First-principles data

| crystal | symmetry | system | theory | remark | result |
|---|---|---|---|---|---|
| PbZnSe2 | P4/mmm | - | DFT (PBEsol) | - | average DOS within approximately ±0.2 eV of the Fermi level 0.223 states/eV per atom; ⟨v<sub>F</sub>⟩ 7.346 10⁵ m/s |
| HfTaZr intermetallic | I4mm | - | DFT (PBEsol) | - | average DOS within approximately ±0.2 eV of the Fermi level 1.601 states/eV per atom; ⟨v<sub>F</sub>⟩ 3.529 10⁵ m/s; energy per atom referenced to the P3m1 structure 16.92 meV per atom |
| Ce2CuRuSi2 | P-4m2 | +1.5% biaxial strain in the (001) plane, other dimensions held | DFT (PBEsol) | doubtful | average DOS within approximately ±0.2 eV of the Fermi level 2.463 states/eV per atom |
| Pt<sub>2</sub>GaSi (platinum gallium silicide) | P2<sub>1</sub>/m | - | DFT (PBEsol) | - | average DOS within approximately ±0.2 eV of the Fermi level 0.225 states/eV per atom |
| Pt2Mo-type VNi<sub>2</sub> | Immm | - | DFT-LDA | - | average DOS within approximately ±0.2 eV of the Fermi level 0.855 states/eV per atom; ⟨v<sub>F</sub>⟩ 3.506 10⁵ m/s |
| WCrNi intermetallic | Imma | -1% biaxial strain in the (010) plane | optPBE-vdW | - | average DOS within approximately ±0.2 eV of the Fermi level 1.163 states/eV per atom; ΔE vs. the undeformed cell 3.209 meV per atom; average in-plane stress (tensile positive) -4.013 GPa |
| HfTa<sub>2</sub>N (hafnium tantalum nitride) | Cmc2<sub>1</sub> | - | AM05 | - | average DOS within approximately ±0.2 eV of the Fermi level 0.592 states/eV per atom |
| CsCl-type HfRu | - | - | LAK | - | average DOS within approximately ±0.2 eV of the Fermi level 0.148 states/eV per atom |
| Eu<sub>2</sub>Au<sub>4</sub>AgSn<sub>3</sub> intermetallic | P-4m2 | - | HSE06 hybrid DFT | - | average DOS within approximately ±0.2 eV of the Fermi level 0.305 states/eV per atom; spin polarization ratio near the Fermi energy 0.34 %; largest local magnetic moment (spin contribution) 7.007 Bohr magnetons |
| HfTaGe (hafnium tantalum germanide) | P4/nmm | - | DFT (PBEsol) | - | average DOS within approximately ±0.2 eV of the Fermi level 0.352 states/eV per atom |
| ZrTa<sub>2</sub>C<sub>3</sub> (zirconium tantalum carbide) | I4/mmm | -1.2% uniaxial strain along [100] | optB88-vdW | - | average DOS within approximately ±0.2 eV of the Fermi level 0.303 states/eV per atom |
| ScGa<sub>2</sub>Al<sub>2</sub> intermetallic | I4/mmm | - | revTPSS | - | average DOS within approximately ±0.2 eV of the Fermi level 0.457 states/eV per atom |
| MnFe intermetallic | Cmmm | - | DFT (PBEsol) | doubtful | average DOS within approximately ±0.2 eV of the Fermi level 0.976 states/eV per atom; largest local magnetic moment (spin contribution) 1.422 Bohr magnetons |
| VMo<sub>8</sub> intermetallic | I4/mmm | +1.6% biaxial strain in the (001) plane | r2SCAN meta-GGA | - | average DOS within approximately ±0.2 eV of the Fermi level 0.528 states/eV per atom; ΔE vs. the undeformed cell 12.61 meV per atom; average in-plane stress (tensile positive) 8.009 GPa |
| TiS | P-6m2 | - | DFT-LDA | - | average DOS within approximately ±0.2 eV of the Fermi level 0.194 states/eV per atom; ⟨v<sub>F</sub>⟩ 2.243 10⁵ m/s |
| Li<sub>8</sub>Hg intermetallic | I4/mmm | - | r2SCAN-L | doubtful: the k-mesh, or the interpolation on it, may be too coarse | average DOS within approximately ±0.2 eV of the Fermi level 0.394 states/eV per atom |
| W<sub>3</sub>Ga intermetallic | Pm-3n | - | DFT (PBEsol) | - | average DOS within approximately ±0.2 eV of the Fermi level 0.381 states/eV per atom |
| Ti2GaC MAX phase | P63/mmc | +1.2% uniaxial strain along [0001] | MS2 | - | average DOS within approximately ±0.2 eV of the Fermi level 0.328 states/eV per atom |
| Ti<sub>2</sub>W<sub>2</sub>Co<sub>2</sub>NiPt | Cmmm | -0.5% biaxial strain in the (001) plane | HSE06 hybrid DFT | - | average DOS within approximately ±0.2 eV of the Fermi level 0.594 states/eV per atom |
| Pd6Si | P4/mmm | at 6 GPa | r2SCAN meta-GGA | - | average DOS within approximately ±0.2 eV of the Fermi level 0.474 states/eV per atom |
| NbMo<sub>2</sub>S<sub>3</sub>Se<sub>3</sub> | P3m1 | +1% uniaxial strain along [1-100], other dimensions held | GFN1-xTB (tight binding) | doubtful: it relaxed to a cell whose proportions differ from the given one's by over 8% | average DOS within approximately ±0.2 eV of the Fermi level 0.515 states/eV per atom; ΔE vs. the undeformed cell 0.760 meV per atom; applied uniaxial stress (σ > 0 for tension) 1.250 GPa |
| LaFeSi (lanthanum iron silicide) | P4/nmm | -3% biaxial strain in the (100) plane | DFT (PBEsol) | - | average DOS within approximately ±0.2 eV of the Fermi level 0.882 states/eV per atom; ΔE vs. the undeformed cell 15.37 meV per atom; average in-plane stress (tensile positive) -4.546 GPa |
| Mo<sub>2</sub>V<sub>2</sub>C<sub>3</sub> (molybdenum vanadium carbide) | R3m | - | revTPSS | - | average DOS within approximately ±0.2 eV of the Fermi level 0.585 states/eV per atom |
| HfIrSi<sub>5</sub> (hafnium iridium silicide) | P4/mmm | - | r2SCAN+D3(BJ)+SOC | - | average DOS within approximately ±0.2 eV of the Fermi level 0.488 states/eV per atom |
| Ge<sub>2</sub>SnTe<sub>4</sub> | C2/m | -2.4% biaxial strain in the (001) plane | HSE06 hybrid DFT | - | average DOS within approximately ±0.2 eV of the Fermi level 0.324 states/eV per atom |
| Fe<sub>5</sub>CoPd<sub>4</sub> intermetallic | Cmmm | - | DFT-LDA | - | average DOS within approximately ±0.2 eV of the Fermi level 0.796 states/eV per atom; spin polarization ratio near the Fermi energy -60.72 %; largest local magnetic moment (spin contribution) 2.908 Bohr magnetons |
| MgPt4PdSb | P4/mmm | +1.5% biaxial strain in the (001) plane | r2SCAN meta-GGA | - | average DOS within approximately ±0.2 eV of the Fermi level 0.371 states/eV per atom; ΔE vs. the undeformed cell 5.149 meV per atom; average in-plane stress (tensile positive) 3.100 GPa |
| V7Co | Pm-3 | on the lattice of Ta7Co | mBEEF | - | average DOS within approximately ±0.2 eV of the Fermi level 1.635 states/eV per atom |
| Rh2Mg3 | P-3m1 | on the lattice of Rh2In3 | optPBE-vdW | - | average DOS within approximately ±0.2 eV of the Fermi level 0.437 states/eV per atom |
| TaCoNi | Cmcm | - | r2SCAN+rVV10 | - | average DOS within approximately ±0.2 eV of the Fermi level 0.710 states/eV per atom |
| Sc<sub>2</sub>Ti<sub>3</sub>N<sub>4</sub> (scandium titanium nitride) | P-3m1 | - | DFT (PBEsol) | doubtful | average DOS within approximately ±0.2 eV of the Fermi level 0.430 states/eV per atom |
| BaCaTaNbO<sub>6</sub> | F-43m | +3% uniaxial strain along [001] | AM05 | - | average DOS within approximately ±0.2 eV of the Fermi level 0.261 states/eV per atom |